1. zinc-blende AlP, Sn-on-P substitution: DFT (r2SCAN) (remark: this charge state isn't settled) shortest Sn–Al bond length, q = +2 2.58 Å, off-center displacement of Sn (charge state +2) 0.20 Å
2. ordered In0.75Al0.25As in P-43m, Sn-on-As substitution, ordered phase of the alloy: r2SCAN+rVV10 shortest Sn–Al bond length, q = 0 2.61 Å, off-center displacement of Sn (charge state 0) 0.10 Å
3. CuAu-ordered Ga0.5Al0.5As, Sn-on-As substitution, ordered phase of the alloy: DD-RSH-CAM shortest Sn–Al bond length, q = 0 2.58 Å, off-center displacement of Sn (charge state 0) 0.09 Å